wurtzite Al0.67Sc0.33N with La on 16.7% of the cation sites, (0001) film at -3% biaxial strain, one quasi-random Al24Sc16La8N48 cell; r2SCAN meta-GGA (remark: not checked against measurements); longitudinal wave velocity along the c axis at constant electric displacement 7.50 km s⁻¹
wurtzite AlN with Zr on 6.25% of the cation sites and compensating vacancies on 2.08% of the cation sites, (0001) film at +3% biaxial strain, one quasi-random Al44Zr3N48 cell; DFT (PBEsol) (remark: not checked against measurements); longitudinal wave velocity along the c axis at constant electric displacement 9.11 km s⁻¹
wurtzite GaN alloyed with Mg and Zr at 16.7% and 16.7% of the cation sites, respectively, stress-free, Ga32Mg8Zr8N48 SQS supercell, one configuration; r2SCAN+rVV10 (remark: not checked against measurements); longitudinal wave velocity along the c axis at constant electric displacement 7.09 km s⁻¹
wurtzite Al0.67Sc0.33N alloyed with Mg and Hf at 8.33% and 8.33% of the cation sites, respectively, stress-free, Al24Sc16Hf4Mg4N48 SQS supercell, one configuration; HSE06 hybrid DFT; longitudinal wave velocity along the c axis at constant electric displacement 7.40 km s⁻¹